Formula & Symmetry & System & Theory & Remark & Result \\
\hline
Mn$_6$AuGaC$_2$ & P4/mmm & under biaxial strain of +1% in the (100) plane & optB88-vdW & - & N(E$_F$) 0.675 states/eV per atom; spin polarisation near the Fermi level -44.49 %; maximum spin magnetic moment on a single atom 3.013 μ_B \\
KSrZrNbO$_6$ & P4/nmm & under biaxial strain of +2.25% in the (001) plane & r2SCAN meta-GGA & doubtful: two programs disagree under PBEsol & energy relative to the unstrained structure 16.21 meV/atom \\